Calculated properties

We ran LDA on ordered ZrS0.5Se1.5 [P3m1, no. 156] (remark: doubtful: it includes the strain energy of another functional's geometry) and found that its energy of formation is -1.50 eV per atom.